Simulation summary

## InAlNSb in P3m1, (11-20) surface, 3.9 Å film
optB88-vdW results
surface energy: 0.30 J/m²

## MnCoNi2(1 1 0) slab in Pmmm, orthorhombic, 6.2 Å film
PET-OMat-S (machine-learned potential) results
surface energy: 1.96 J/m²